First-principles data

formula & space group & functional & remark & enthalpy of formation [eV atom⁻¹] \\
\hline
Cu2Al3 & P-3m1, #164 & HSE06 & doubtful: it includes the strain energy of another functional's geometry & -0.16 \\
PtAsS & Pmn2_1, #31 & r²SCAN & - & -0.44 \\
Ga7P2N3Sb2 & R3m & LDA & doubtful: it includes the strain energy of another functional's geometry & -0.11 \\
Ca2Mg2SnGe & Imma, #74 & r²SCAN & - & -0.62 \\
Ru3CuAl2 & P4/mmm, #123 & MACE-MPA-0 (machine-learned potential) & - & -0.28 \\
CaAlGaSe4 & Ama2, #40 & MACE-MPA-0 (machine-learned potential) & - & -1.11 \\
Al3NPSb & P3m1, #156 & WC & doubtful: it includes the strain energy of another functional's geometry & -0.29 \\
Zn2GeTe4 & I-4, #82 & WC & doubtful: it includes the strain energy of another functional's geometry & -0.21 \\
MoNb2N3 & Cm, #8 & HSE06 & doubtful: it includes the strain energy of another functional's geometry & -0.96 \\
Rb4PdPtH4 & Cmmm, #65 & r2SCAN+SOC & - & -0.31 \\
Mg4S2SeTe & P4mm, #99 & SCAN & - & -1.36 \\
Li4TiS4 & I-42m, #121 & SevenNet-l3i5 (machine-learned potential) & - & -1.34 \\
HgZn8 & I4/mmm, #139 & MACE-MPA-0 (machine-learned potential) & - & 0.06 \\
Sr2Ni3 & P-3m1 & WC & doubtful: it includes the strain energy of another functional's geometry & -0.09 \\
CdSnO3 (cadmium metastannate) & R3c, #161 & HSE06 & doubtful: it includes the strain energy of another functional's geometry & -1.43 \\
BiInSb2Se6 & Cm, #8 & r2SCAN+D3(BJ) & - & -0.42 \\
Ga4AlP2As3 & R3m, #160 & GGA-PBEsol & - & -0.38 \\
Hf2Ti2N3 & Imm2 & HSE06 & doubtful: it includes the strain energy of another functional's geometry & -1.55 \\
HfMoCN & Pmn2_1, #31 & HSE06 & doubtful: it includes the strain energy of another functional's geometry & -0.51 \\
HfSn2Se6 & C2/m, #12 & optB88-vdW & doubtful: it includes the strain energy of another functional's geometry & -0.60 \\
Co9NiIr2 & P-62m, #189 & LDA & doubtful: it includes the strain energy of another functional's geometry & 0.05 \\
Ga3AlSb2As2 & Amm2 & MACE-MPA-0 (machine-learned potential) & - & -0.25 \\
In4NP2Bi & Pmm2, #25 & N12 & - & 0.15 \\
B4P3Sb & Amm2, #38 & r²SCAN & - & -0.16 \\